Computed values

gaseous TaCl3(OiPr)2 (name: trichlorodiisopropoxotantalum) was studied in ωB97X-D3(BJ), where its shortest central atom–ligand distance d(Ta–Cl) equals 2.315 Å, its longest Ta–Cl distance from the central atom to a ligand equals 2.385 Å, its central atom–ligand distance d(Ta–O) equals 1.840 Å, its smallest angle between two Ta–Cl bonds at the same Ta atom equals 88 °, its largest Cl–Ta–Cl bond angle equals 178 ° and its smallest chlorine–tantalum–oxygen angle equals 87 °.